First-principles data

InSn2Te3 (P-3m1)
functional: DFT-r2SCAN
root-mean-square Fermi velocity: 7.10 10⁵ m/s
plasma frequency along a: 3.60 eV
plasma frequency along b: 3.60 eV
plasma frequency along c: 4.14 eV

Y2ZnTe (Cmcm)
functional: DFT-r2SCAN
root-mean-square Fermi velocity: 3.55 10⁵ m/s
plasma frequency along a: 3.29 eV
plasma frequency along b: 1.70 eV
plasma frequency along c: 3.08 eV

scandium zirconium telluride (ScZr4Te8) (No. 166)
functional: DFT-r2SCAN
root-mean-square Fermi velocity: 4.93 10⁵ m/s

calcium nickel boride (CaNi4B) (No. 191)
functional: DFT-r2SCAN
root-mean-square Fermi velocity: 3.21 10⁵ m/s
plasma frequency along a: 3.11 eV
plasma frequency along b: 3.11 eV
plasma frequency along c: 3.26 eV